Computed values

According to r2SCAN, Hg6Mg2SeSTe6 (Pm) has a mixing enthalpy with respect to R3m MgHg3SeTe3 and R3m MgHg3STe3 of -0.931 meV/atom.